Calculated properties

[LDA] monoclinic KNbO3 in Pm, Nb-site As (As_Nb), 1 in 6 (remark: doubtful: it includes the strain energy of another functional's geometry): substitution energy = 5.57 eV
[r2SCAN+D3(BJ)] tetragonal AlMg2NaS4 in I-42m, Al-site Si (Si_Al), 1 in 8: substitution energy = 3.56 eV